formula, symmetry, method, (ρλ)_max (worst transport axis) [×10⁻¹⁶ Ω m²]
VRuP, "P-62m, No. 189", r2SCAN, 34.3